With r2SCAN, we obtain for Ca8Au2Bi [C2/m] an average Bader charge of Ca of 1.16 e, an average Bader charge of Au of -3.44 e and an average Bader charge of Bi of -2.43 e.